We ran DFT-LDA on tetragonal CdSnO2 (P4/nmm, #129) (1 GPa) and found that its average electron effective mass is 0.47 m0.